{"compound": "P2S7", "space_group": "P2_1/c", "method": "r2SCAN+rVV10", "elastic stiffness constant C44 [GPa]": 2.9, "elastic stiffness constant C55 [GPa]": 7.9, "elastic stiffness constant C66 [GPa]": 4.9, "elastic stiffness constant C15 [GPa]": -2.9, "elastic stiffness constant C25 [GPa]": 0.8, "elastic stiffness constant C35 [GPa]": 3.6}
{"compound": "MgSc2YO", "space_group": "P4/mmm", "method": "DFT (r2SCAN)", "intraband plasma frequency [eV]": 2.94, "√⟨v_F²⟩ [×10⁵ m/s]": 3.41, "product of electrical resistivity ρ and carrier mean free path λ [×10⁻¹⁶ Ω m²]": 19.8, "ω_p,min [eV]": 2.87, "maximum Drude plasma frequency [eV]": 3.07, "ρλ product along the best axis [×10⁻¹⁶ Ω m²]": 18.7}